DFT results

Formula & Functional & Remark & Electron barrier [eV] & Hole barrier [eV] \\
\hline
Ti$_{3}$Au/c-BN (110) & r2SCAN with HSE06 band edges & this method failed its lab check & 2.92 & 2.86 \\
InP with an amorphous Ti$_{0.9}$P$_{0.1}$O$_{2.05}$ overlayer & r2SCAN with hybrid band edges & a learned potential made the glass; this method failed its lab check & 1.462 & 2.32 \\